| compound | system | functional | remark | result |
|---|---|---|---|---|
| single layer of Al2O3 adopting an α-In2Se3-type lattice | relaxed from a polar seed structure with metal-anion tetrahedra below and octahedra above | DFT (LDA) | not checked against measurements; another form is lower than the polar one | vacuum-aligned VBM (upper-side vacuum) -8.984 eV; CBM vs. vacuum (top surface) -6.498 eV |
| antiparallel ZnBr2/ZrS2 heterobilayer (CdI2-type ZnBr2 on top) in AbC BaC stacking | sites labeled bottom to top, uppercase for anions and lowercase for cations, strained to the same lattice parameter | optB86b-vdW | not checked against measurements | vacuum-aligned VBM (upper-side vacuum) -6.541 eV; CBM vs. vacuum (top surface) -5.348 eV |
| an antiparallel bilayer of CdCl2 on HfSe2 in AbC AcB stacking | sites lettered from the bottom, anions in capitals, strained to a common lattice | optB86b-vdW | not checked against measurements | vacuum-aligned VBM (upper-side vacuum) -5.638 eV; CBM vs. vacuum (top surface) -5.048 eV |
| ZrSSe (Se-Zr-S from the bottom) on SnS2 bilayer with both layers on AbC sites | sites labeled bottom to top, uppercase for anions and lowercase for cations, strained to the same lattice parameter | HSE06 on r2SCAN+rVV10 geometries | not checked against measurements | VB edge position at Γ relative to E_vac on the upper side -6.361 eV; layer-resolved VBM weight (layer 1, numbered bottom to top) 0.00 %; layer-resolved VBM weight (layer 2, numbered bottom to top) 100 %; M-valley conduction band edge Ec relative to the vacuum level on the upper side -5.106 eV; fraction of the CBM state localized on layer 1 from the bottom 31 %; fraction of the CBM state localized on layer 2 from the bottom 69 % |
| 6L WSe2 with layer sequence AbA–BcB–CaC–BcB–CaC–BcB (bottom to top) | stacking order: bottom → top, anions: uppercase | r2SCAN+rVV10 | not checked against measurements | VB edge position at Γ relative to E_vac on the upper side -5.029 eV; layer-resolved VBM weight (layer 1, numbered bottom to top) 2 %; layer-resolved VBM weight (layer 2, numbered bottom to top) 13 %; layer-resolved VBM weight (layer 3, numbered bottom to top) 31 %; layer-resolved VBM weight (layer 4, numbered bottom to top) 30 %; layer-resolved VBM weight (layer 5, numbered bottom to top) 20 % |
| AlInTe3 quintuple layer of α-In2Se3 type (Te-In-Te-Al-Te from the top) | reversed polarity (4-fold metal at top), cell clamped to the polar one (4-fold metal at bottom) | DFT (LDA) | not checked against measurements | vacuum-aligned VBM (upper-side vacuum) -4.827 eV; CBM vs. vacuum (top surface) -3.897 eV |
| HfSSe/HfSe2 heterobilayer (top/bottom) in AbC/BaC stacking, upper layer S-Hf-Se bottom to top | sites labeled bottom to top, uppercase for anions and lowercase for cations, strained to the same lattice parameter | rev-vdW-DF2 with spin-orbit coupling | not checked against measurements | VB edge position at Γ relative to E_vac on the upper side -5.443 eV; layer-resolved VBM weight (layer 1, numbered bottom to top) 99 %; layer-resolved VBM weight (layer 2, numbered bottom to top) 1 %; M-valley conduction band edge Ec relative to the vacuum level on the upper side -5.246 eV; fraction of the CBM state localized on layer 1 from the bottom 98 %; fraction of the CBM state localized on layer 2 from the bottom 2 % |
| bilayer of H-WSTe (Te-W-S from the bottom) on H-WSTe (S-W-Te from the bottom) in AbA BcB stacking | stacking order: bottom → top, anions: uppercase | HSE06 on r2SCAN+rVV10 geometries | not checked against measurements | VB edge position at Γ relative to E_vac on the upper side -6.088 eV; layer-resolved VBM weight (layer 1, numbered bottom to top) 45 %; layer-resolved VBM weight (layer 2, numbered bottom to top) 55 %; CBM at 0.59 of Γ→K vs. vacuum (top surface) -4.538 eV; fraction of the CBM state localized on layer 1 from the bottom 56 %; fraction of the CBM state localized on layer 2 from the bottom 44 % |
| an antiparallel bilayer of MgCl2 on HfS2 in AbC AcB stacking | sites lettered from the bottom, anions in capitals, strained to a common lattice | r2SCAN+rVV10 | not checked against measurements | VB edge position at Γ relative to E_vac on the upper side -6.639 eV; layer-resolved VBM weight (layer 1, numbered bottom to top) 100 %; layer-resolved VBM weight (layer 2, numbered bottom to top) 0.00 %; M-valley conduction band edge Ec relative to the vacuum level on the upper side -5.042 eV; fraction of the CBM state localized on layer 1 from the bottom 100 %; fraction of the CBM state localized on layer 2 from the bottom 0.00 % |
| a bilayer of BiTeCl (Cl-Bi-Te from the bottom) on BiTeCl (Te-Bi-Cl from the bottom) in AbC AcB stacking | sites lettered from the bottom, anions in capitals | HSE06 on r2SCAN+rVV10 geometries | not checked against measurements | valence band edge vs. the vacuum level above the top surface (at 0.24 of the way along Γ→K) -6.324 eV; layer-resolved VBM weight (layer 1, numbered bottom to top) 19 %; layer-resolved VBM weight (layer 2, numbered bottom to top) 81 %; conduction band minimum at Γ relative to the top vacuum level -3.973 eV; fraction of the CBM state localized on layer 1 from the bottom 71 %; fraction of the CBM state localized on layer 2 from the bottom 29 % |
| ZrSe2 monolayer supported on a polar α-In2Se3-like Al2Se3 monolayer | cells: 1×1 on 1×1, strained to fit: polar layer, polar-layer dipole: away from ZrSe2, contact side: sixfold (CN = 6) | optB86b-vdW | not checked against measurements | vacuum-aligned VBM (upper-side vacuum) -5.724 eV; CBM vs. vacuum (top surface) -5.338 eV |
| MoS2, 6 layers, stacked AbA BcB CaC BcB CaC AbA | stacking order: bottom → top, anions: uppercase | DFT (LDA) | not checked against measurements | vacuum-aligned VBM (upper-side vacuum) -5.513 eV; CBM vs. vacuum (top surface) -4.747 eV |
| a parallel bilayer of GaS in AbbA BccB stacking | under a vertical pressure of 2 GPa, sites lettered from the bottom, anions in capitals | r2SCAN+rVV10 | not checked against measurements | valence band edge vs. the vacuum level above the top surface (at 0.13 of the way along Γ→K) -6.048 eV; layer-resolved VBM weight (layer 1, numbered bottom to top) 49 %; layer-resolved VBM weight (layer 2, numbered bottom to top) 51 %; M-valley conduction band edge Ec relative to the vacuum level on the upper side -3.839 eV; fraction of the CBM state localized on layer 1 from the bottom 48 %; fraction of the CBM state localized on layer 2 from the bottom 52 % |
| a bilayer of BiTeI (Te-Bi-I from the bottom) in AbC AbC stacking | sites lettered from the bottom, anions in capitals | r2SCAN+rVV10 | not checked against measurements | valence band edge vs. the vacuum level above the top surface (at 0.24 of the way along Γ→K) -6.144 eV; layer-resolved VBM weight (layer 1, numbered bottom to top) 7 %; layer-resolved VBM weight (layer 2, numbered bottom to top) 93 %; conduction band minimum at Γ relative to the top vacuum level -4.703 eV; fraction of the CBM state localized on layer 1 from the bottom 90 %; fraction of the CBM state localized on layer 2 from the bottom 10 % |
| CuInP2S6-type AgAlP2S6 monolayer | relaxed from a polar start, dipole pointing up | DFT (PBEsol) | not checked against measurements; it has no polar well | vacuum-aligned VBM (upper-side vacuum) -5.773 eV; CBM vs. vacuum (top surface) -3.738 eV |
| bilayer of GaSe-type GaInS2 (S-Ga-In-S from the bottom) on GaSe in AbbA BaaB stacking | sites labeled bottom to top, uppercase for anions and lowercase for cations, strained to the same lattice parameter | rev-vdW-DF2 | not checked against measurements | vacuum-aligned VBM (upper-side vacuum) -6.205 eV; CBM vs. vacuum (top surface) -4.949 eV |
| PtSSe/PtSe2 heterobilayer (top/bottom) in AbC/AcB stacking, upper layer Se-Pt-S bottom to top | sites labeled bottom to top, uppercase for anions and lowercase for cations, strained to the same lattice parameter | rev-vdW-DF2 with spin-orbit coupling | not checked against measurements | valence band edge vs. the vacuum level above the top surface (at 0.24 of the way along Γ→K) -5.919 eV; layer-resolved VBM weight (layer 1, numbered bottom to top) 63 %; layer-resolved VBM weight (layer 2, numbered bottom to top) 37 %; E_CBM − E_vac(top) at 0.50 of the way from Γ to M -5.310 eV; fraction of the CBM state localized on layer 1 from the bottom 51 %; fraction of the CBM state localized on layer 2 from the bottom 49 % |
| bilayer of GaSe-type GaInS2 (S-Ga-In-S from the bottom) in AbbA BaaB stacking | stacking order: bottom → top, anions: uppercase | HSE06 on r2SCAN+rVV10 geometries | not checked against measurements | valence band edge vs. the vacuum level above the top surface (at 0.21 of the way along Γ→K) -6.995 eV; layer-resolved VBM weight (layer 1, numbered bottom to top) 22 %; layer-resolved VBM weight (layer 2, numbered bottom to top) 78 %; conduction band minimum at Γ relative to the top vacuum level -4.663 eV; fraction of the CBM state localized on layer 1 from the bottom 86 %; fraction of the CBM state localized on layer 2 from the bottom 14 % |
| a parallel bilayer of MgBr2 in AbC AbC stacking | sites lettered from the bottom, anions in capitals | HSE06 on r2SCAN+rVV10 geometries | not checked against measurements | VB edge position at Γ relative to E_vac on the upper side -8.162 eV; layer-resolved VBM weight (layer 1, numbered bottom to top) 50 %; layer-resolved VBM weight (layer 2, numbered bottom to top) 50 %; conduction band minimum at Γ relative to the top vacuum level -2.246 eV; fraction of the CBM state localized on layer 1 from the bottom 50 %; fraction of the CBM state localized on layer 2 from the bottom 50 % |
| antiparallel bilayer of H-WTe2 on GaS in AbbA CbC stacking | sites labeled bottom to top, uppercase for anions and lowercase for cations, strained to the same lattice parameter | DFT (LDA) | not checked against measurements | vacuum-aligned VBM (upper-side vacuum) -5.000 eV; CBM vs. vacuum (top surface) -3.982 eV |
| a 6-layer stack of BN in Ab Bc Ab Bc Ca Bc stacking | sites lettered from the bottom, anions in capitals | r2SCAN+rVV10 | not checked against measurements | VBM energy at K with the top-side vacuum level set to zero -5.967 eV; layer-resolved VBM weight (layer 1, numbered bottom to top) 98 %; layer-resolved VBM weight (layer 2, numbered bottom to top) 0.00 %; layer-resolved VBM weight (layer 3, numbered bottom to top) 2 %; layer-resolved VBM weight (layer 4, numbered bottom to top) 0.00 %; layer-resolved VBM weight (layer 5, numbered bottom to top) 0.00 % |
| bilayer of ZrSSe (S-Zr-Se from the bottom) in AbC BaC stacking | stacking order: bottom → top, anions: uppercase | rev-vdW-DF2 | not checked against measurements | vacuum-aligned VBM (upper-side vacuum) -6.011 eV; CBM vs. vacuum (top surface) -5.452 eV |
| CuInP2S6-type CuLaP2S6 monolayer | relaxed from a polar start, dipole down | HSE06 on r2SCAN+rVV10 geometries | not checked against measurements; another form is lower than the polar one | VB edge position at Γ relative to E_vac on the upper side -6.899 eV; EC(K) − E_vac,top -3.816 eV |
| GaSe-type Ga2SeTe bilayer in AbbA BaaB stacking with the layers facing each other through their Te planes, each layer Te-Ga-Ga-Se from the interface outward | stacking order: bottom → top, anions: uppercase | DFT (LDA) | not checked against measurements | vacuum-aligned VBM (upper-side vacuum) -5.453 eV; CBM vs. vacuum (top surface) -4.444 eV |